First-principles data

crystal, space group, case, functional, remark, result
cubic CoSi, P2_13, "B20 structure, shear strain on (001) in the [010] direction, with all other stresses relaxed", RPBE, -, shear component of the Cauchy stress at an imposed shear strain of 16.7% 14.3 GPa; shear component of the Cauchy stress at an imposed shear strain of 17.5% 14.2 GPa; shear component of the Cauchy stress at an imposed shear strain of 18.4% 13.7 GPa; shear component of the Cauchy stress at an imposed shear strain of 19.2% 13.0 GPa; shear component of the Cauchy stress at an imposed shear strain of 21% 10.3 GPa
single oxygen vacancy near the interface between (100)-oriented orthorhombic Hf0.5Zr0.5O2 and the amorphous Al2O3 beneath it, -, "1.3 Å into the amorphous Al2O3 from interface 1, total charge 0, reaction: the O vacancy + H2 → 2 H on its cations", HSE06 + transition-state theory with a kT/h prefactor, one path at one site in one model; not checked against measurements, common logarithm of the zero-point-corrected back-reaction rate in s⁻¹ at 125 °C -14.6; common logarithm of the zero-point-corrected back-reaction rate in s⁻¹ at 400 °C -3.1
OH adsorbed on α-cristobalite SiO2(101) with 4.9 OCH3 per nm², -, "coverage 0.61 per nm², intact", r2SCAN+rVV10, "at best metastable, as a reacted form is lower in r2SCAN+rVV10", "total Bader charge summed over the adsorbate atoms, net of nuclear charge -0.50 e; adsorption-induced vacuum level shift -0.20 eV; absolute Hirshfeld spin moment of the adsorbate 0.41 Bohr magnetons"
an O vacancy with added 2 F near the interface of monoclinic HfO2(001) on amorphous SiO2, -, 5.9 Å into the monoclinic HfO2 from interface 1, HSE06, one site in one model; its depth differs with its charge, "net spin magnetic moment in charge state +1 1 Bohr magnetons; largest Hirshfeld-projected spin on any one atom, an O atom, charge state +1 0.83 Bohr magnetons"